{"formula": "Zr4NbRh3", "sg": "P4/mmm", "xc": "DFT-r2SCAN", "ε″ (interband, 0.5 eV)": 94, "ε″ (interband, 0.75 eV)": 64, "ε″ (interband, 1 eV)": 48, "ε″ (interband, 1.25 eV)": 34, "ε″ (interband, 1.5 eV)": 29, "ε″ (interband, 2 eV)": 20}
{"formula": "RhZnAl2", "sg": "I-4m2", "xc": "DFT-r2SCAN", "ε″ (interband, 3 eV)": 13, "ε″ (interband, 5 eV)": 16}
{"formula": "tetragonal CuAu2Zn", "sg": "I4/mmm, #139", "xc": "DFT-r2SCAN", "ε″ (interband, 3 eV)": 7.8, "ε″ (interband, 5 eV)": 4.9}
{"formula": "rhombohedral Co2Se3", "sg": "R-3c, #167", "xc": "DFT-r2SCAN", "ε″ (interband, 0.5 eV)": 16, "ε″ (interband, 0.75 eV)": 25, "ε″ (interband, 1 eV)": 30, "ε″ (interband, 1.25 eV)": 24, "ε″ (interband, 1.5 eV)": 20, "ε″ (interband, 2 eV)": 25}
{"formula": "tetragonal ScZr12Al3", "sg": "P4/mmm, #123", "xc": "DFT-r2SCAN", "ε″ (interband, 3 eV)": 16, "ε″ (interband, 5 eV)": 6.8}
{"formula": "orthorhombic Mg2Zn5Ga3", "sg": "Ibam, #72", "xc": "DFT-r2SCAN", "ε″ (interband, 3 eV)": 19, "ε″ (interband, 5 eV)": 3.1}
{"formula": "cubic K4IrH6", "sg": "Im-3m, #229", "xc": "DFT-r2SCAN", "ε″ (interband, 3 eV)": 0.47, "ε″ (interband, 5 eV)": 1.4}
{"formula": "rhombohedral La2Rh2Ir5", "sg": "R-3m, #166", "xc": "DFT-r2SCAN", "ε″ (interband, 0.5 eV)": 119, "ε″ (interband, 0.75 eV)": 62, "ε″ (interband, 1 eV)": 48, "ε″ (interband, 1.25 eV)": 42, "ε″ (interband, 1.5 eV)": 45, "ε″ (interband, 2 eV)": 32}
{"formula": "Ca3AgAl3Si2", "sg": "P-62m", "xc": "DFT-r2SCAN", "ε″ (interband, 0.5 eV)": 11, "ε″ (interband, 0.75 eV)": 11, "ε″ (interband, 1 eV)": 19, "ε″ (interband, 1.25 eV)": 36, "ε″ (interband, 1.5 eV)": 32, "ε″ (interband, 2 eV)": 34}
{"formula": "Sr2Mg6In3", "sg": "P-62m", "xc": "DFT-r2SCAN", "ε″ (interband, 3 eV)": 9.6, "ε″ (interband, 5 eV)": 2.3}
{"formula": "rhombohedral RbUSeS", "sg": "R3m, #160", "xc": "r2SCAN+rVV10", "ε″ (interband, 3 eV)": 0.34, "ε″ (interband, 5 eV)": 4.7}
{"formula": "Zr5CuGe3", "sg": "P63/mcm", "xc": "DFT-r2SCAN", "ε″ (interband, 3 eV)": 14, "ε″ (interband, 5 eV)": 14}
{"formula": "orthorhombic YNi3B", "sg": "Imma, #74", "xc": "DFT-r2SCAN", "ε″ (interband, 0.5 eV)": 59, "ε″ (interband, 0.75 eV)": 64, "ε″ (interband, 1 eV)": 51, "ε″ (interband, 1.25 eV)": 38, "ε″ (interband, 1.5 eV)": 30, "ε″ (interband, 2 eV)": 19}
{"formula": "tetragonal Li8SrCd4", "sg": "I4/mmm, #139", "xc": "DFT-r2SCAN", "ε″ (interband, 3 eV)": 2.6, "ε″ (interband, 5 eV)": 1.6}
{"formula": "tetragonal AgZnGa", "sg": "I4mm, #107", "xc": "DFT-r2SCAN", "ε″ (interband, 3 eV)": 15, "ε″ (interband, 5 eV)": 2.5}
{"formula": "tetragonal NaRu2P2", "sg": "I4/mmm, #139", "xc": "DFT-r2SCAN", "ε″ (interband, 0.5 eV)": 26, "ε″ (interband, 0.75 eV)": 14, "ε″ (interband, 1 eV)": 12, "ε″ (interband, 1.25 eV)": 14, "ε″ (interband, 1.5 eV)": 14, "ε″ (interband, 2 eV)": 12}